Computed values

Task: estimate the DFT (PBEsol) result for cubic AlFe<sub>2</sub>Mo (110) in Fm-3m (10.2 Å slab) (remark: not the ground state).
Answer: WF 4.81 eV

Task: estimate the DFT (r2SCAN) result for a V<sub>Ti</sub>[0] center in tetragonal Al<sub>3</sub>Co<sub>4</sub>Ti in I4/mmm (32-atom supercell).
Answer: average displacement of first-nearest-neighbor atoms away from the defect site -0.033 Å and maximum host-atom displacement 0.060 Å

Q: What does DFT (r2SCAN) give for In substituting for Mo in beta-MoB2 in R-3m (25% In)?
A: The lattice parameter along the a axis is 2.999 Å, the c-axis length is 23.90 Å, the mean distance between the dopant and its 10 nearest neighbours is 2.892 Å and the volume change per atom is 13.40 %.

Task: estimate the DFT-LDA result for a Pt<sub>Cu</sub> center in cubic AgAl<sub>6</sub>Cu in Fm-3m (on 1 of 4 sublattice sites) (remark: doubtful).
Answer: electronic density of states near the Fermi level (within about 0.4 eV) 0.378 states/eV per atom